Simulation summary

With ωB97X-D3(BJ), we obtain for the gas-phase formation of RuBrCl3 and HCl from RuCl4 and HBr by protonolysis (remark: a ground state's spin is unsure) a distance between the Ru and Cl atoms of the reacting bond in the first reactant of 2.16 angstrom, a Mayer's bond order for the reacting ruthenium-chlorine bond in the first-listed reactant of 1.10 and a first reactant's Hirshfeld charge on ruthenium of 0.51 e.
With ωB97X-D3(BJ), we obtain for the transition state for the gas-phase protolysis reaction RuCl4 + HCOOH → Ru(HCOO)Cl3 + HCl (along the triplet reaction coordinate) an interatomic distance R(Ru-Cl) of the cleaving bond of 2.51 angstrom, a MBO of the breaking Ru–Cl bond of 0.49, an interatomic distance R(H-O) of the cleaving bond of 1.60 angstrom, a MBO of the breaking H–O bond of 0.13, a bond-forming Ru···O distance of 2.02 angstrom and a Mayer bond order of the forming Ru-O bond of 0.72.
With ωB97X-D3(BJ), we obtain for the gas-phase protolysis Ru(MeCp)2 + HCl → Ru(MeCp)Cl + MeCpH (MeCpH: 1-methylcyclopentadiene) an interatomic distance R(Ru-Cl) of the newly created bond in the first product of 2.26 angstrom, a BO_Mayer(Ru–Cl) of the new bond in product 1 of 0.88, a Hirshfeld charge of Ru in the first product of 0.32 e, a r(H–C) for the bond formed in the second product of 1.11 angstrom and a Mayer bond order of the second product's new hydrogen–carbon bond of 0.92.
With ωB97X-D3(BJ), we obtain for the gas-phase formation of Ru(OH)2(CO)3 and HCl from Ru(OH)Cl(CO)3 and H2O by protonolysis a distance between the Ru and Cl atoms of the reacting bond in the first reactant of 2.34 angstrom, a Mayer's bond order for the reacting ruthenium-chlorine bond in the first-listed reactant of 0.89, a first reactant's Hirshfeld charge on ruthenium of 0.41 e, a H–O bond length (reacting bond, second reactant) of 0.96 angstrom and a H–O Mayer bond order in the second reactant (reacting bond) of 1.00.
Calculations on the metathesis reaction RuH2Cl2 + AlH3 → RuH3Cl + AlH2Cl in the gas phase with ωB97X-D3(BJ) yield a distance between the Ru and Cl atoms of the reacting bond in the first reactant of 2.19 angstrom, a Mayer's bond order for the reacting ruthenium-chlorine bond in the first-listed reactant of 1.07, a first reactant's Hirshfeld charge on ruthenium of 0.44 e, an Al–H bond length (reacting bond, second reactant) of 1.59 angstrom, an Al–H Mayer bond order in the second reactant (reacting bond) of 0.95 and a q_Hirshfeld(Al) in reactant 2 of 0.49 e.